First-principles data

1. adsorbate-free β-Si3N4(0001), B atom (bonded to 4 H and B; 1.8 Å above the adsorbate-free surface's top heavy atom) of intact adsorbed B2H6, surface concentration Γ = 0.67 nm⁻²: r2SCAN+rVV10 (remark: the surface is metastable, as it has a lower form; at best metastable, as a reacted form is lower) smallest bond length d(B–H) 1.18 angstrom, longest B–H bond 1.32 angstrom, bond distance R(B–B) 1.72 angstrom